DFT results

Within r2SCAN+rVV10, a Sn_{Se} center in 2H-molybdenum(IV) selenide is found to have a nearest-neighbour Sn–Mo distance, charge state 0 of 2.87 Å and a displacement of Sn from the lattice site in charge state 0 of 0.46 Å.